compound & space group & system & theory & remark & result \\
\hline
Ga5 Ir1 Sc3 & P31m, #157 & neutral V_Ga center (9-fold site), 27-atom cell & r2SCAN+SOC & - & electronic density of states near the Fermi level (within about 0.4 eV) 0.379 states/eV per atom \\
La1 Pd2 Sc1 & P4/mmm, #123 & - & r2SCAN+SOC & - & electronic density of states near the Fermi level (within about 0.4 eV) 0.804 states/eV per atom \\
C6 Ti3 V2 Zr1 & C2/m, #12 & - & HSE06 & - & electronic density of states near the Fermi level (within about 0.4 eV) 0.259 states/eV per atom \\
Al1 Nd1 Si2 & P-3m1, #164 & - & r2SCAN & - & electronic density of states near the Fermi level (within about 0.4 eV) 0.773 states/eV per atom; spin polarization around the Fermi energy 64.10 %; largest local spin magnetic moment μ_spin 2.864 μ_B \\
LaIr2Ge2 & P4/nmm & neutral Ge vacancy (4-fold site), 30-atom cell & PBEsol & - & electronic density of states near the Fermi level (within about 0.4 eV) 0.555 states/eV per atom \\
InB4N4P & R3m & neutral B vacancy (site 1 of 4), 40-atom cell & HSE06 & - & electronic density of states near the Fermi level (within about 0.4 eV) 0.117 states/eV per atom \\
In4 N2 P1 Sb1 & Amm2, #38 & As_Sb center, 1 in 4 & BLYP & - & electronic density of states near the Fermi level (within about 0.4 eV) 0.167 states/eV per atom \\
C1 Mo3 N3 Ta1 & P3m1, #156 & Si_C center, 1 in 4 & r2SCAN & doubtful: the average over energy may be far from the value at the Fermi level itself, and can even change the other way & electronic density of states near the Fermi level (within about 0.4 eV) 0.316 states/eV per atom \\
Au2 Nb1 & P6/mmm, #191 & Fe_Au center, 1 in 18 & r2SCAN & - & electronic density of states near the Fermi level (within about 0.4 eV) 0.417 states/eV per atom; spin polarization around the Fermi energy -25.27 %; largest local spin magnetic moment μ_spin 2.988 μ_B \\
As4 Ba2 Cu3 Mg1 & P-4m2, #115 & neutral V_As center (site 3 of 3), 30-atom cell & HSE06 & - & electronic density of states near the Fermi level (within about 0.4 eV) 0.101 states/eV per atom \\
Ag1 Ca1 Cu3 Ni1 & Cm, #8 & - & PBEsol & - & electronic density of states near the Fermi level (within about 0.4 eV) 0.365 states/eV per atom; polycrystalline shear modulus in the Voigt-Reuss-Hill approximation 51.66 GPa; aggregate Young's modulus Y (VRH) 134.6 GPa; energy relative to the composition-weighted average of CaAgCu4 and CaAgNi4 in their F-43m forms -16.44 meV atom⁻¹; Hill-averaged Poisson ratio 0.303; aggregate compressional wave velocity VP 4.872 km s⁻¹ \\
C2 Nb5 & P-1, #2 & neutral V_Nb center (site 1 of 3), 28-atom cell & r2SCAN+D3(BJ) & - & electronic density of states near the Fermi level (within about 0.4 eV) 0.641 states/eV per atom \\